compound; system; theory; remark; thermochemical threshold energy at 0 K [eV]
gas-phase DEA reaction IrHF + e⁻ → IrH⁻ + F; -; r2SCAN-D4//ωB97X-D3(BJ); "not checked against measurements; a ground state's spin is unsure"; 2.76
dissociative electron capture by gaseous MoF4(NH2) to form the MoF4⁻ anion and neutral NH2; -; PBE0-D3(BJ)//ωB97X-D3(BJ); not checked against measurements; 0.62
gas-phase dissociative electron attachment e⁻ + BCl3(NHMe2) → BCl2(NHMe2) + Cl⁻; -; ωB97M-V//ωB97X-D3(BJ); not checked against measurements; 1.50
gas-phase ion-pair formation e⁻ + SeMe(vinyl) → Se(vinyl)⁻ + CH3⁺ + e⁻; -; PBE0-D3(BJ)//ωB97X-D3(BJ); not checked against measurements; 10.56
dissociative electron capture by gaseous Si2H5Cl to form the SiH2Cl⁻ anion and neutral SiH3; parent molecule: chlorodisilane; B2GP-PLYP-D3(BJ)//ωB97X-D3(BJ); not checked against measurements; 1.47
gas-phase dissociative electron attachment e⁻ + GaMeBr2 → GaBr2⁻ + CH3; -; CCSD(T)//ωB97X-D3(BJ); not checked against measurements; -0.01
gas-phase dissociative electron attachment e⁻ + n-C3F7OCH3 → CH3OCF2CFCF3⁻ + F; parent molecule: heptafluoropropyl methyl ether; PBE0-D3(BJ)//ωB97X-D3(BJ); not checked against measurements; 2.75
gas-phase dissociative electron attachment e⁻ + Ta(O)Me3 → Ta(O)Me2⁻ + CH3; -; CCSD(T)//ωB97X-D3(BJ); not checked against measurements; 2.25
reaction FeCl(CO)4(g) + e⁻ → Fe(CO)4⁺(g) + Cl(g) + 2e⁻; -; r2SCAN-D4//ωB97X-D3(BJ); "not checked against measurements; a ground state's spin is unsure"; 10.81
gas-phase dissociative ionization e⁻ + ZnH(SMe) → Zn(SMe)⁺ + H + 2 e⁻; -; B2GP-PLYP-D3(BJ)//ωB97X-D3(BJ); not checked against measurements; 10.95
dissociative electron capture by gaseous Ir(CO)(N2) to form the Ir(CO)⁻ anion and neutral N2; -; CCSD(T)//ωB97X-D3(BJ); "not checked against measurements; includes a large, rough spin-orbit shift"; -0.40
BrF3 + F⁻ channel of DEA to gaseous BrF4; -; CCSD(T)//ωB97X-D3(BJ); not checked against measurements; -2.35
the gas-phase dissociative ionization e⁻ + ScH(vinyl)2 → Sc(vinyl)2 + H⁺ + 2 e⁻; -; B2GP-PLYP-D3(BJ)//ωB97X-D3(BJ); not checked against measurements; 16.76
gas-phase ion-pair formation e⁻ + IrCp(NH3) → Ir(NH3)⁺ + Cp⁻ + e⁻; -; ωB97M-V//ωB97X-D3(BJ); not checked against measurements; 8.44
the gas-phase dissociative ionization e⁻ + WOF2 → WOF + F⁺ + 2 e⁻; -; r2SCAN-D4//ωB97X-D3(BJ); not checked against measurements; 23.63
gas-phase dissociative ionization e⁻ + AlMe3(C2H4) → AlMe2(C2H4)⁺ + CH3 + 2 e⁻; -; PBE0-D3(BJ)//ωB97X-D3(BJ); not checked against measurements; 8.84